Calculated properties

Sm3InS6 [Cmc2_1, orthorhombic]
functional: DFT (r2SCAN)
E_form: -2.00 eV/atom

TaMoB3 [Cmcm, orthorhombic]
functional: DFT (r2SCAN)
shear modulus G: 219 GPa
tensile modulus: 534 GPa

NbMoBN [Cmcm, orthorhombic]
functional: DFT (r2SCAN)
E_form: -0.91 eV/atom

Sr(PF6)2 [P-4m2, tetragonal]
functional: hybrid DFT (HSE06)
calculated minimum direct band gap: 10.23 eV

PbSb2O6-type CaSb2O6
functional: DFT (r2SCAN)
optical dielectric constant calculated with r2SCAN: 3.36

BaBi2 [P2_1/m, monoclinic]
functional: r²SCAN+rVV10
lowest formation energy of an A_B + B_A antisite defect pair: 2.30 eV

NdIr3Si2 [Imma]
functional: DFT (r2SCAN)
√⟨v_F²⟩: 6.01 10⁵ m/s
unscreened plasma frequency along a: 4.81 eV
plasma frequency along the b axis: 2.53 eV
c-axis plasma frequency: 2.65 eV

Sc5Se8 [C2/m, monoclinic]
functional: DFT-PBEsol
average volume per atom: 23.9 Å³ per atom

Mg8In8OSe16S3 [P-3m1, trigonal]
functional: HSE06+D3
E_form: -1.02 eV/atom

La2Mn3ZnGe4 [P4_2/mcm, tetragonal]
functional: DFT (r2SCAN)
average volume per atom: 19.7 Å³ per atom

CeIrGeO [P4/nmm, tetragonal]
functional: DFT (r2SCAN)
compression modulus: 96 GPa

ordered GeTe0.875Se0.125 [R3m, rhombohedral], vacancy on the Se sublattice (VSe)
functional: the study of a defect in DD-RSH-CAM (with r²SCAN+rVV10's lattice and size correction)
donor ionisation energy E_C − E_D calculated with DD-RSH-CAM: 0.25 eV
min(E_T − E_V, E_C − E_T) for the deepest defect level in DD-RSH-CAM: 0.24 eV